{"formula": "HfZrTiN3", "sg": "I4mm", "xc": "DFT (PBEsol)", "V/N [Å^3/atom]": 11.0}
{"formula": "antifluorite dipotassium selenide", "sg": "Fm-3m", "case": "at 1 GPa", "xc": "GW (G0W0 from PBE)", "theoretical band gap [eV]": 3.93}